Computed values

When Rb2SiH6 [Fm-3m] is calculated with r2SCAN, the bulk modulus is 19 GPa.

When BaCoC₂O₆ [R3̄m] (ferromagnetic) is calculated with PBEsol, the density of states within about 0.4 eV of the Fermi level is 0.329 states/eV per atom, the spin polarisation near the Fermi level is -99.87 % and the largest spin moment on one atom is 2.537 μB.

When NpAs₂ [Cmce] is calculated with r2SCAN, the density of states within about 0.4 eV of the Fermi level is 0.723 states/eV per atom, the spin polarisation near the Fermi level is 73.49 % and the largest spin moment on one atom is 3.488 μB. In experiments on NpAs2 (ZrSiS type, P4/nmm), the ordered moment is 1.45 μB (for Np).

When ZnC₂N₂S₂ [C2/c] is calculated with r2SCAN, the calculated band gap is 2.7 eV.

We ran SevenNet-l3i5 (machine-learned potential) on Sc₂MnCuGe₄ [Amm2] and found that its shear modulus (Hill average) is 23.04 GPa, its Young's modulus (Hill average) is 63.60 GPa, its Poisson's ratio (Hill average) is 0.380, its longitudinal speed of sound in a polycrystal is 4.331 km/s, its transverse speed of sound in a polycrystal is 1.903 km/s and its elastic Debye temperature is 252.4 K.

We ran EAM (force field) on FePt₂Ni [P2/m] and found that its volume is 13 Å³ per atom.

When ilmenite-type MgSiO₃ (uniaxial strain ε = -1.5% along [11̄00]) is calculated with HSE06, the mean transverse strain is 0.368 %.

We ran HSE06 on Cs₂AgGeBr₅Cl [I4mm] and found that its bulk modulus is 24 GPa.

When Ag2CrSe2F [Pmmn] (spins ferromagnetic) is calculated with r2SCAN, the magnetic moment is 0.5 μB per atom.

We ran PET-OMat-S (machine-learned potential) on Sc₂SSe₂ [Immm] and found that its lowest optical phonon at the zone centre (negative if imaginary) is 97.02 cm⁻¹.

When Ag₄Au₅Pd [P2/m] is calculated with PBEsol+DMFT, the largest lasting moment of a d shell in the paramagnet is 0.006 μB, the largest instantaneous moment of a d shell is 0.593 μB and the mass enhancement of the quasiparticles is 1.006.

When In₅Bi₃S₃ [Pmm2] is calculated with PET-OMAD-S (machine-learned potential), the volume is 35 Å³ per atom.

We ran PBEsol on HoFe₃Cu₂ [P6/mmm] (remark: doubtful) and found that its density of states within about 0.2 eV of the Fermi level is 1.823 states/eV per atom.

When W₂IrPtNi₂ [P4mm] is calculated with LAK (remark: doubtful), the density of states within about 0.2 eV of the Fermi level is 0.848 states/eV per atom.

We ran PET-OMat-S (machine-learned potential) on Be₂CdZnSe₄ [I4̄2m] and found that its formation energy is -0.7 eV per atom.

When Cr₃NiAl₄ [P4/mmm] is calculated with PBEsol, the density of states within about 0.2 eV of the Fermi level is 0.598 states/eV per atom, the spin polarisation near the Fermi level is -22.03 % and the largest spin moment on one atom is 2.448 μB.

We ran PBEsol on Na₂Zn₂BiAs [P4̄m2] and found that its volume is 23 Å³ per atom.

We ran HSE06 on Lu₅HfN₆ [C2/m] and found that its calculated band gap is 0.0 eV.

We ran MS-B86bl on RbBaAs [P6̄2m] and found that its hole mass (harmonic mean over directions) is 0.393 m_e.

We ran DD-RSH-CAM on Ag₂GaBiGeO₆ [C2] and found that its calculated smallest direct gap is 4.337 eV and its median energy of the optical transitions is 8.832 eV.

We ran LMBJ on Ba₂ScAgO₄ [P4/mmm] (remark: doubtful) and found that its electron effective mass is 1.79 electron masses.

When MnNi [Cmmm] is calculated with r2SCAN, the magnetic moment is 2.0 μB per atom.

We ran HSE06+D3 on BiNS₂F₆ [Cmmm] (applied [100]–[010] shear of +2.25%) and found that its calculated band gap is 3.1 eV.

We ran PBEsol+DMFT on VNi₆Ge₆ [P6/mmm] (cell parameters taken from HfNi₆Ge₆) and found that its largest lasting moment of a d shell in the paramagnet is 1.649 μB, its largest instantaneous moment of a d shell is 2.439 μB and its mass enhancement of the quasiparticles is 2.160.

When C₈H₆N₂O₂Se₄ [P1̄] is calculated with HSE06+D3(BJ) (remark: doubtful: it includes the strain energy of another functional's geometry), the formation energy is -0.1 eV per atom.

When FePd₆Sb [P4/mmm] ((001) plane strained biaxially by -1.5%) is calculated with r2SCAN, the magnetic moment is 0.6 μB per atom.

We ran PET-OMat-S (machine-learned potential) on CsKGe₂H₆ [Pm] (cell parameters taken from RbKGe₂H₆) and found that its bulk modulus is 14 GPa.

When Ba₂TlPCl₂ [P6̄m2] (uniaxial strain ∥ [11̄00]: -2.25%, transverse dimensions constant) is calculated with rev-vdW-DF2, the energy relative to the unstrained cell is 2.455 meV/atom and the uniaxial stress, positive in tension is -0.998 GPa.

When SrGeZnSb₂ [Cmc2₁] is calculated with PET-MAD-S 1.6 (machine-learned potential), the lowest optical phonon at the zone centre (negative if imaginary) is 49.17 cm⁻¹.

When Co₃NiAl₂ [Cm] is calculated with MACE-MPA-0 (machine-learned potential), the formation energy is -0.2 eV per atom.

We ran HLE17 on Nb₂Re₂S₇Te [Pm] (uniaxial strain ε = +1.5% along [010]) (remark: doubtful: the gap is so narrow that the bands may be inverted) and found that its hole mass (harmonic mean over directions) is 1.907 m_e.

When Si₂H₇NS [Cc] (+1.5% (001) biaxial strain, out-of-plane dimension fixed) is calculated with SCAN, the electron effective mass is 0.59 electron masses.